Calculated properties

compound	case	theory	remark	bond length F-W [Å]	height above the adsorbate-free surface's top heavy atom [Å]
amorphous Al2O3 with a surface OH density of 7.2 nm⁻²	F atom (bonded to W; one of 6 alike) of intact adsorbed WF6, coverage 0.90 × 10¹⁴ cm⁻²	r2SCAN+rVV10	one small patch, and a learned potential made the glass; the surface is metastable, as it has a lower form; a bond of the surface opens	1.85	1.9